DFT results

tetragonal barium cyanamide
functional: HSE
theoretical energy gap: 3.86 eV